Relaxed structures from a DFT study of these cases:
- the reaction Zr(OiPr)* + F* + iPrOH(g) → Zr(OiPr)2* + HF(g) at the added Zr atom (originally bonded to 6 F) on β-ZrF4(100) with one added ZrF4 unit
- the reaction Zr(OiPr)2* + 2 F* → ZrF2(OiPr)2(g) at the added Zr atom (originally bonded to 6 F) on β-ZrF4(100) with one added ZrF4 unit
- the reaction Zr* + 4 F* → ZrF4(g) at the added Zr atom (originally bonded to 6 F) on β-ZrF4(100) with one added ZrF4 unit
- the reaction Zr* + 4 F* + 2 iPrOH(g) → ZrF2(OiPr)2(g) + 2 HF(g) at the added Zr atom (originally bonded to 6 F) on β-ZrF4(100) with one added ZrF4 unit
- the etch reaction ZrF4(s) + 2 iPrOH(g) → ZrF2(OiPr)2(g) + 2 HF(g) of bulk ZrF4 (C2/c)
- the added Zr atom (originally bonded to 6 F) carrying 1 OiPr (the surface has 1 F fewer) on β-ZrF4(100) with one added ZrF4 unit
- the added Zr atom (originally bonded to 6 F) carrying 2 OiPr (the surface has 2 F fewer) on β-ZrF4(100) with one added ZrF4 unit

They can include metastable forms and reference structures, such as a clean host or a free molecule. Learned potentials proposed many of the starting structures, and made any amorphous part.

A slab (C6F130H14O2Zr33), relaxed in r2SCAN+rVV10 with the first 54 atoms held:
185
Lattice="12.5928 0 0 3.1541 12.1914 0 0 0 35" pbc="T T F"
F 8.293 0.229 6.013
F 3.203 1.425 6
F 3.574 6.325 6.014
F 11.076 7.521 6
F 10.513 4.226 6.604
F 6.764 6.041 6.618
F 5.794 10.322 6.604
F 14.638 12.137 6.617
F 1.495 4.386 6.896
F 9.369 10.482 6.896
F 5.878 0.895 7.079
F 13.751 6.991 7.079
F 4.005 3.724 7.285
F 11.879 9.819 7.285
Zr 4.113 1.719 7.613
Zr 2.83 5.574 7.57
Zr 11.987 7.815 7.613
Zr 10.704 11.67 7.57
F 10.845 2.102 8.087
F 6.126 8.197 8.088
F 8.74 5.354 8.188
F 4.021 11.45 8.188
F 11.486 5.972 8.32
F 6.767 12.068 8.32
F 4.787 5.819 8.4
F 12.66 11.915 8.4
Zr 11.532 0.152 8.48
Zr 10.416 4.125 8.471
Zr 6.812 6.248 8.48
Zr 5.697 10.221 8.471
F 7.436 0.999 9.049
F 2.662 2.151 9
F 2.717 7.094 9.049
F 10.536 8.247 9.001
F 0.376 1.393 9.327
F 5.309 2.244 9.284
F 8.855 3.015 9.265
F 12.305 3.808 9.312
F 6.688 4.335 9.289
F 8.249 7.488 9.327
F 13.182 8.34 9.285
F 4.135 9.111 9.265
F 7.586 9.904 9.312
F 14.561 10.431 9.289
F 2.225 4.56 9.396
F 10.1 10.656 9.396
F 10.72 0.757 10.428
Zr 7.088 2.545 10.386
Zr 1.327 2.974 10.4
F 10.132 5.055 10.414
F 6.001 6.853 10.428
Zr 2.369 8.641 10.386
Zr 9.201 9.069 10.4
F 5.413 11.15 10.414
F 14.054 7.056 11.429
F 11.031 9.434 11.396
F 6.188 0.983 11.453
F 1.844 1.197 11.456
F 8.64 1.621 11.487
F 3.099 3.366 11.493
F 8.04 4.021 11.469
F 9.71 7.301 11.456
F 3.922 7.737 11.509
F 7.547 8.557 11.548
F 3.324 10.139 11.473
F 8.673 10.731 11.542
F 12.289 2.456 11.567
F 5.621 3.501 11.554
F 13.411 4.636 11.557
F 13.522 9.575 11.579
F 12.233 0.098 12.345
Zr 9.381 5.383 12.332
F 7.488 6.165 12.294
Zr 10.608 1.464 12.366
F 10.303 3.481 12.37
Zr 5.89 7.559 12.368
F 5.585 9.598 12.42
Zr 4.673 11.487 12.35
F 5.088 5.703 12.821
F 11.389 5.683 12.776
F 6.68 11.817 12.765
F 13.011 11.779 12.782
F 10.601 11.353 12.954
Zr 12.141 9.925 13.118
F 4.632 1.798 13.196
Zr 4.303 3.81 13.177
F 2.684 5.183 13.217
Zr 13.393 5.994 13.174
F 12.437 7.893 13.198
Zr 8.698 12.095 13.171
F 2.219 7.456 13.829
F 10.393 9.038 13.798
F 9.347 6.713 13.947
F 1.499 0.61 13.992
F 9.288 1.797 13.977
F 2.618 2.8 13.971
F 13.049 4.019 14.032
F 8.662 4.322 14.017
F 7.147 7.885 14.013
F 4.64 7.952 14.046
F 8.35 10.226 14.039
F 6.912 1.218 14.076
F 11.798 1.832 14.09
F 6.269 3.628 14.051
F 3.867 10.406 14.066
F 13.97 9.762 14.158
Zr 0.978 2.31 15.127
F 4.185 4.436 15.134
F 12.885 6.25 15.115
Zr 8.89 8.4 15.083
Zr 3.047 8.797 15.11
F 11.837 10.849 15.06
F 4.893 0.238 15.161
Zr 7.851 2.756 15.155
F 10.775 7.657 15.75
F 9.632 3.132 16.144
F 3.53 6.91 16.07
F 7.244 9.187 16.099
F 2.664 1.438 16.212
F 1.917 3.821 16.231
F 14.041 8.195 16.236
F 0.23 0.684 16.252
F 8.267 0.935 16.265
F 6.118 2.308 16.317
F 9.708 9.954 16.258
F 7.507 4.384 16.434
F 15.041 10.425 16.422
F 12.17 3.067 16.49
F 8.355 6.951 16.458
F 4.617 9.165 16.479
Zr 11.181 11.182 17.011
Zr 4.543 1.197 17.056
Zr 3.35 5.114 17.053
Zr 12.353 7.244 17.124
F 12.166 9.415 17.069
F 5.427 5.475 17.157
F 6.829 11.494 17.224
F 11.468 5.403 17.271
F 14.074 5.93 17.374
F 6.28 0.002 17.474
F 4.05 3.172 17.477
F 13.087 11.775 17.644
Zr 6.13 9.683 17.847
Zr 15.168 11.813 17.894
Zr 10.72 3.495 17.979
Zr 7.324 5.814 17.99
F 6.224 7.613 17.985
F 4.498 11.188 18.051
F 10.56 7.736 18.158
F 9.201 4.931 18.252
F 11.751 1.525 18.456
F 8.072 9.537 18.452
F 9.329 2.361 18.654
F 4.384 1.088 18.938
F 3.497 5.361 18.915
F 13.01 7.668 18.855
F 10.71 10.409 18.861
F 6.712 4.746 19.408
F 8.265 7.076 19.39
F 11.639 3.984 19.564
F 14.911 11.004 19.573
F 5.677 9.557 19.679
Zr 9.61 8.704 19.81
H 7.432 11.33 20.527
H 6.526 0.159 20.74
H 12.094 6.242 20.725
O 10.732 7.734 20.967
O 8.784 9.892 21.045
H 9.902 5.282 21.401
C 8.067 11.071 21.384
C 11.524 6.698 21.541
C 5.9 0.007 21.62
H 5.369 0.938 21.821
H 13.109 8.059 22.061
C 10.596 5.665 22.151
H 6.504 9.965 22.371
H 11.174 4.824 22.537
C 12.478 7.313 22.544
H 9.697 11.966 22.472
C 7.189 10.786 22.585
H 6.601 11.67 22.838
H 10.023 6.105 22.97
H 13.121 6.541 22.97
H 11.922 7.79 23.353
H 7.804 10.518 23.447

A slab (C6F130H14O2Zr33), relaxed in r2SCAN+rVV10 with the first 54 atoms held:
185
Lattice="12.5928 0 0 3.1541 12.1914 0 0 0 35" pbc="T T F"
F 8.293 0.229 6.013
F 3.203 1.425 6
F 3.574 6.325 6.014
F 11.076 7.521 6
F 10.513 4.226 6.604
F 6.764 6.041 6.618
F 5.794 10.322 6.604
F 14.638 12.137 6.617
F 1.495 4.386 6.896
F 9.369 10.482 6.896
F 5.878 0.895 7.079
F 13.751 6.991 7.079
F 4.005 3.724 7.285
F 11.879 9.819 7.285
Zr 4.113 1.719 7.613
Zr 2.83 5.574 7.57
Zr 11.987 7.815 7.613
Zr 10.704 11.67 7.57
F 10.845 2.102 8.087
F 6.126 8.197 8.088
F 8.74 5.354 8.188
F 4.021 11.45 8.188
F 11.486 5.972 8.32
F 6.767 12.068 8.32
F 4.787 5.819 8.4
F 12.66 11.915 8.4
Zr 11.532 0.152 8.48
Zr 10.416 4.125 8.471
Zr 6.812 6.248 8.48
Zr 5.697 10.221 8.471
F 7.436 0.999 9.049
F 2.662 2.151 9
F 2.717 7.094 9.049
F 10.536 8.247 9.001
F 0.376 1.393 9.327
F 5.309 2.244 9.284
F 8.855 3.015 9.265
F 12.305 3.808 9.312
F 6.688 4.335 9.289
F 8.249 7.488 9.327
F 13.182 8.34 9.285
F 4.135 9.111 9.265
F 7.586 9.904 9.312
F 14.561 10.431 9.289
F 2.225 4.56 9.396
F 10.1 10.656 9.396
F 10.72 0.757 10.428
Zr 7.088 2.545 10.386
Zr 1.327 2.974 10.4
F 10.132 5.055 10.414
F 6.001 6.853 10.428
Zr 2.369 8.641 10.386
Zr 9.201 9.069 10.4
F 5.413 11.15 10.414
F 14.053 7.056 11.43
F 11.032 9.436 11.395
F 6.189 0.981 11.452
F 1.844 1.198 11.456
F 8.64 1.621 11.486
F 3.101 3.368 11.493
F 8.041 4.021 11.469
F 9.71 7.303 11.457
F 3.921 7.737 11.509
F 7.546 8.557 11.547
F 3.324 10.139 11.474
F 8.675 10.731 11.543
F 12.288 2.455 11.566
F 5.622 3.501 11.553
F 13.413 4.635 11.558
F 13.521 9.576 11.577
F 12.233 0.098 12.347
Zr 9.381 5.383 12.332
F 7.489 6.164 12.292
Zr 10.608 1.465 12.367
F 10.303 3.482 12.371
Zr 5.89 7.559 12.367
F 5.585 9.597 12.42
Zr 4.673 11.486 12.351
F 5.087 5.704 12.821
F 11.39 5.684 12.774
F 6.679 11.817 12.763
F 13.011 11.78 12.782
F 10.602 11.352 12.96
Zr 12.142 9.925 13.117
F 4.632 1.799 13.191
Zr 4.303 3.81 13.177
F 2.684 5.182 13.223
Zr 13.393 5.994 13.176
F 12.438 7.894 13.2
Zr 8.698 12.095 13.17
F 2.218 7.454 13.829
F 10.392 9.037 13.795
F 9.349 6.712 13.949
F 1.5 0.611 13.993
F 9.287 1.799 13.975
F 2.621 2.799 13.973
F 6.27 3.629 14.05
F 13.048 4.018 14.032
F 8.661 4.324 14.016
F 7.148 7.883 14.01
F 4.639 7.953 14.047
F 8.349 10.228 14.04
F 6.91 1.218 14.078
F 11.797 1.832 14.091
F 3.872 10.407 14.069
F 13.975 9.764 14.153
Zr 0.978 2.31 15.127
F 4.19 4.434 15.137
F 12.881 6.248 15.114
Zr 8.891 8.401 15.082
Zr 3.046 8.796 15.11
F 11.844 10.841 15.063
F 4.884 0.245 15.158
Zr 7.851 2.758 15.156
F 10.775 7.664 15.754
F 9.632 3.138 16.14
F 3.526 6.911 16.069
F 7.237 9.184 16.089
F 2.659 1.443 16.217
F 1.919 3.822 16.228
F 14.032 8.198 16.232
F 0.226 0.682 16.251
F 8.267 0.939 16.261
F 6.114 2.313 16.317
F 9.708 9.958 16.25
F 7.505 4.386 16.438
F 15.041 10.423 16.421
F 12.172 3.065 16.494
F 8.357 6.954 16.462
F 4.616 9.159 16.486
Zr 11.18 11.185 17.008
Zr 4.541 1.199 17.054
Zr 3.353 5.114 17.054
Zr 12.352 7.241 17.133
F 12.161 9.417 17.092
F 5.43 5.485 17.163
F 6.819 11.497 17.209
F 11.467 5.4 17.27
F 14.075 5.929 17.37
F 6.278 0.007 17.458
F 4.048 3.172 17.486
F 13.086 11.778 17.64
Zr 6.135 9.687 17.841
Zr 15.166 11.811 17.893
Zr 10.721 3.491 17.979
Zr 7.332 5.816 17.996
F 6.244 7.616 18.004
F 4.495 11.188 18.055
F 10.557 7.73 18.166
F 9.2 4.926 18.252
F 8.081 9.551 18.422
F 11.753 1.52 18.461
F 9.328 2.352 18.644
F 4.388 1.071 18.936
F 3.496 5.365 18.915
F 13.021 7.656 18.859
F 10.683 10.429 18.857
F 6.709 4.759 19.417
F 8.297 7.069 19.413
F 11.635 3.977 19.565
F 14.899 10.989 19.567
F 5.688 9.566 19.676
Zr 9.609 8.724 19.808
H 7.323 11.326 20.657
H 6.405 0.162 20.959
H 12.446 5.886 21.025
O 10.94 8.055 20.953
O 8.699 9.868 21.02
H 12.876 8.272 21.486
C 7.968 10.993 21.48
C 8.941 12.105 21.823
C 11.975 7.801 21.894
C 12.194 6.306 21.997
H 5.245 0.813 22.12
H 11.292 5.814 22.367
H 6.428 9.771 22.359
H 9.591 11.799 22.646
H 13.012 6.095 22.689
C 7.104 10.574 22.653
H 6.507 11.419 23.001
H 11.42 9.513 23.085
C 11.605 8.446 23.216
H 7.731 10.228 23.478
H 10.703 7.985 23.623
H 12.414 8.321 23.938

A slab (C6F130H14O2Zr33), relaxed in r2SCAN+rVV10 with the first 54 atoms held:
185
Lattice="12.5928 0 0 3.1541 12.1914 0 0 0 35" pbc="T T F"
F 8.293 0.229 6.013
F 3.203 1.425 6
F 3.574 6.325 6.014
F 11.076 7.521 6
F 10.513 4.226 6.604
F 6.764 6.041 6.618
F 5.794 10.322 6.604
F 14.638 12.137 6.617
F 1.495 4.386 6.896
F 9.369 10.482 6.896
F 5.878 0.895 7.079
F 13.751 6.991 7.079
F 4.005 3.724 7.285
F 11.879 9.819 7.285
Zr 4.113 1.719 7.613
Zr 2.83 5.574 7.57
Zr 11.987 7.815 7.613
Zr 10.704 11.67 7.57
F 10.845 2.102 8.087
F 6.126 8.197 8.088
F 8.74 5.354 8.188
F 4.021 11.45 8.188
F 11.486 5.972 8.32
F 6.767 12.068 8.32
F 4.787 5.819 8.4
F 12.66 11.915 8.4
Zr 11.532 0.152 8.48
Zr 10.416 4.125 8.471
Zr 6.812 6.248 8.48
Zr 5.697 10.221 8.471
F 7.436 0.999 9.049
F 2.662 2.151 9
F 2.717 7.094 9.049
F 10.536 8.247 9.001
F 0.376 1.393 9.327
F 5.309 2.244 9.284
F 8.855 3.015 9.265
F 12.305 3.808 9.312
F 6.688 4.335 9.289
F 8.249 7.488 9.327
F 13.182 8.34 9.285
F 4.135 9.111 9.265
F 7.586 9.904 9.312
F 14.561 10.431 9.289
F 2.225 4.56 9.396
F 10.1 10.656 9.396
F 10.72 0.757 10.428
Zr 7.088 2.545 10.386
Zr 1.327 2.974 10.4
F 10.132 5.055 10.414
F 6.001 6.853 10.428
Zr 2.369 8.641 10.386
Zr 9.201 9.069 10.4
F 5.413 11.15 10.414
F 6.211 0.971 11.444
F 14.046 7.056 11.426
F 11.031 9.431 11.401
F 1.845 1.197 11.454
F 8.644 1.624 11.489
F 3.092 3.373 11.497
F 5.622 3.514 11.539
F 8.041 4.023 11.47
F 13.41 4.642 11.549
F 9.7 7.298 11.464
F 3.919 7.735 11.51
F 7.541 8.555 11.536
F 3.322 10.142 11.471
F 12.287 2.456 11.564
F 13.522 9.567 11.592
F 8.667 10.719 11.558
F 12.229 0.099 12.349
Zr 9.379 5.377 12.341
F 7.486 6.162 12.311
Zr 4.67 11.487 12.346
Zr 10.603 1.462 12.365
F 10.302 3.48 12.378
Zr 5.894 7.56 12.366
F 5.579 9.593 12.41
F 5.088 5.703 12.818
F 11.391 5.686 12.775
F 6.674 11.801 12.762
F 13.011 11.778 12.794
F 10.603 11.354 12.95
F 4.634 1.799 13.112
Zr 12.134 9.928 13.139
Zr 4.31 3.81 13.171
F 2.682 5.177 13.226
Zr 13.395 5.998 13.166
F 12.436 7.896 13.226
Zr 8.693 12.097 13.163
F 2.225 7.463 13.811
F 10.363 9.028 13.775
F 1.494 0.624 13.981
F 9.271 1.783 13.982
F 2.651 2.786 13.997
F 6.269 3.592 14.041
F 13.053 4.008 13.999
F 8.657 4.302 14.026
F 9.351 6.692 13.965
F 4.654 7.946 14.048
F 7.174 7.924 13.997
F 6.894 1.179 14.121
F 11.781 1.85 14.08
F 8.376 10.275 14.118
F 3.882 10.406 14.067
F 13.979 9.775 14.163
F 4.773 0.326 15.098
Zr 0.966 2.323 15.107
F 4.206 4.447 15.127
F 12.906 6.221 15.115
Zr 8.908 8.393 15.097
Zr 3.053 8.794 15.1
F 11.802 10.797 15.091
Zr 7.846 2.73 15.173
F 10.815 7.659 15.732
F 3.515 6.91 16.058
F 7.271 9.122 16.139
F 12.749 0.688 16.183
F 9.628 3.111 16.169
F 1.915 3.85 16.194
F 14.022 8.199 16.215
F 8.262 0.932 16.318
F 2.573 1.437 16.255
F 6.095 2.309 16.322
F 9.71 9.897 16.346
F 7.496 4.369 16.432
F 15.082 10.392 16.425
F 12.18 3.081 16.494
F 8.391 6.911 16.455
F 4.636 9.135 16.474
Zr 4.488 1.19 17.012
Zr 3.352 5.114 17.04
F 5.428 5.492 17.146
Zr 12.365 7.239 17.12
F 12.16 9.404 17.14
Zr 11.163 11.17 17.095
F 6.857 11.443 17.109
F 11.473 5.401 17.289
F 6.209 0.01 17.407
F 14.08 5.937 17.384
F 4.034 3.172 17.455
F 13.153 11.739 17.597
Zr 6.121 9.689 17.845
F 4.557 11.255 17.948
Zr 15.211 11.828 17.851
Zr 10.729 3.486 17.988
Zr 7.325 5.804 17.974
F 6.253 7.609 18.017
F 10.539 7.727 18.14
F 9.196 4.895 18.245
F 11.781 1.532 18.452
F 8.031 9.571 18.55
F 9.36 2.33 18.7
F 4.183 1.034 18.878
F 3.504 5.346 18.904
F 12.999 7.649 18.867
O 10.66 10.485 19.014
H 8.276 0.224 19.106
F 6.718 4.73 19.393
F 8.315 7.045 19.37
F 15.066 11.004 19.544
F 11.607 3.992 19.592
F 5.541 9.567 19.635
Zr 9.622 8.679 19.791
C 11.053 11.645 19.824
H 5.88 0.235 19.918
H 12.951 10.676 20.198
C 6.738 0.076 20.562
C 12.193 11.242 20.731
H 12.21 6.308 20.79
O 10.842 7.804 20.91
H 7.056 1.042 20.957
F 8.614 9.519 21.185
H 12.656 12.127 21.17
H 9.589 11.634 21.395
H 11.804 10.62 21.54
C 11.719 6.893 21.573
H 13.321 8.329 21.666
H 10.144 5.449 21.853
C 12.757 7.685 22.34
C 10.888 5.978 22.45
H 13.456 7.005 22.828
H 11.532 5.236 22.926
H 12.277 8.297 23.108
H 10.377 6.551 23.226

A slab (C6F130H14O2Zr33), relaxed in r2SCAN+rVV10 with the first 54 atoms held:
185
Lattice="12.5928 0 0 3.1541 12.1914 0 0 0 35" pbc="T T F"
F 8.293 0.229 6.013
F 3.203 1.425 6
F 3.574 6.325 6.014
F 11.076 7.521 6
F 10.513 4.226 6.604
F 6.764 6.041 6.618
F 5.794 10.322 6.604
F 14.638 12.137 6.617
F 1.495 4.386 6.896
F 9.369 10.482 6.896
F 5.878 0.895 7.079
F 13.751 6.991 7.079
F 4.005 3.724 7.285
F 11.879 9.819 7.285
Zr 4.113 1.719 7.613
Zr 2.83 5.574 7.57
Zr 11.987 7.815 7.613
Zr 10.704 11.67 7.57
F 10.845 2.102 8.087
F 6.126 8.197 8.088
F 8.74 5.354 8.188
F 4.021 11.45 8.188
F 11.486 5.972 8.32
F 6.767 12.068 8.32
F 4.787 5.819 8.4
F 12.66 11.915 8.4
Zr 11.532 0.152 8.48
Zr 10.416 4.125 8.471
Zr 6.812 6.248 8.48
Zr 5.697 10.221 8.471
F 7.436 0.999 9.049
F 2.662 2.151 9
F 2.717 7.094 9.049
F 10.536 8.247 9.001
F 0.376 1.393 9.327
F 5.309 2.244 9.284
F 8.855 3.015 9.265
F 12.305 3.808 9.312
F 6.688 4.335 9.289
F 8.249 7.488 9.327
F 13.182 8.34 9.285
F 4.135 9.111 9.265
F 7.586 9.904 9.312
F 14.561 10.431 9.289
F 2.225 4.56 9.396
F 10.1 10.656 9.396
F 10.72 0.757 10.428
Zr 7.088 2.545 10.386
Zr 1.327 2.974 10.4
F 10.132 5.055 10.414
F 6.001 6.853 10.428
Zr 2.369 8.641 10.386
Zr 9.201 9.069 10.4
F 5.413 11.15 10.414
F 14.054 7.055 11.428
F 11.032 9.433 11.396
F 6.187 0.983 11.454
F 1.844 1.197 11.456
F 8.639 1.621 11.487
F 3.099 3.367 11.493
F 8.04 4.021 11.469
F 9.71 7.301 11.456
F 3.921 7.736 11.509
F 7.547 8.556 11.549
F 3.324 10.139 11.473
F 8.672 10.731 11.542
F 12.289 2.456 11.567
F 5.62 3.5 11.554
F 13.412 4.636 11.558
F 13.523 9.575 11.58
F 12.233 0.099 12.345
Zr 9.38 5.383 12.332
F 7.488 6.164 12.293
Zr 10.608 1.465 12.366
F 10.303 3.481 12.369
Zr 5.89 7.559 12.367
F 5.585 9.597 12.421
Zr 4.673 11.487 12.35
F 5.088 5.703 12.823
F 11.389 5.683 12.777
F 6.68 11.817 12.766
F 13.012 11.779 12.78
F 10.601 11.353 12.95
Zr 12.141 9.926 13.118
F 4.631 1.797 13.2
Zr 4.303 3.809 13.177
F 2.684 5.184 13.22
Zr 13.393 5.995 13.173
F 12.436 7.893 13.197
Zr 8.699 12.094 13.171
F 2.218 7.459 13.826
F 10.395 9.04 13.8
F 9.345 6.715 13.944
F 1.498 0.609 13.994
F 9.289 1.797 13.977
F 2.615 2.8 13.969
F 13.048 4.022 14.034
F 8.663 4.322 14.016
F 7.144 7.885 14.014
F 4.639 7.952 14.046
F 8.35 10.225 14.038
F 6.913 1.216 14.077
F 11.798 1.832 14.091
F 6.27 3.626 14.05
F 3.865 10.407 14.066
F 13.966 9.763 14.163
Zr 0.977 2.311 15.127
F 4.185 4.429 15.136
F 12.887 6.252 15.115
Zr 8.889 8.401 15.082
Zr 3.048 8.797 15.111
F 11.833 10.858 15.057
F 4.895 0.235 15.164
Zr 7.852 2.755 15.156
F 10.772 7.652 15.746
F 9.631 3.135 16.144
F 3.53 6.905 16.066
F 7.244 9.19 16.098
F 2.668 1.438 16.211
F 1.917 3.819 16.232
F 14.046 8.194 16.238
F 0.233 0.686 16.256
F 8.268 0.937 16.268
F 6.117 2.308 16.319
F 9.707 9.953 16.258
F 7.503 4.384 16.429
F 15.042 10.426 16.426
F 12.17 3.067 16.492
F 8.351 6.952 16.456
F 4.617 9.163 16.48
Zr 11.182 11.181 17.01
Zr 4.544 1.195 17.058
Zr 3.349 5.112 17.054
Zr 12.353 7.241 17.118
F 12.165 9.413 17.053
F 5.424 5.472 17.155
F 6.83 11.493 17.228
F 11.466 5.402 17.267
F 14.072 5.928 17.376
F 6.283 -0.001 17.476
F 4.047 3.17 17.483
F 13.088 11.772 17.647
Zr 6.131 9.681 17.847
Zr 15.168 11.816 17.896
Zr 10.718 3.497 17.982
Zr 7.32 5.813 17.985
F 6.217 7.611 17.982
F 4.497 11.185 18.053
F 9.195 4.93 18.244
F 10.56 7.739 18.151
F 11.753 1.53 18.461
F 8.072 9.529 18.451
F 9.327 2.359 18.65
F 13.012 7.683 18.842
F 4.394 1.082 18.941
F 3.495 5.363 18.915
F 10.722 10.401 18.862
F 6.706 4.751 19.408
F 8.26 7.076 19.382
F 11.61 4.006 19.577
F 14.916 11.017 19.581
F 5.684 9.56 19.682
Zr 9.614 8.691 19.804
H 7.417 11.334 20.599
H 6.502 0.167 20.835
O 10.661 7.679 20.996
O 8.778 9.877 21.031
H 13.143 6.763 21.097
C 8.062 11.035 21.435
H 10.941 5.771 21.621
C 9.048 12.152 21.717
H 5.363 0.876 21.982
C 11.172 6.783 21.974
C 12.677 6.949 22.063
H 12.926 7.963 22.383
H 6.508 9.881 22.378
H 9.708 11.875 22.543
C 7.199 10.684 22.631
H 13.083 6.245 22.791
H 6.619 11.554 22.945
H 9.387 6.939 23.181
C 10.467 7.044 23.292
H 7.825 10.364 23.466
H 10.684 8.055 23.64
H 10.807 6.335 24.049
